| Formula | Method | Remark | Cross-layer diffusion barrier starting at the landing site [eV] |
|---|---|---|---|
| one In adatom on free-standing monolayer 1H-MoS2 with one Mo replaced by Re | rev-vdW-DF2 on r2SCAN+rVV10 geometries | not checked against measurements | 5.97 |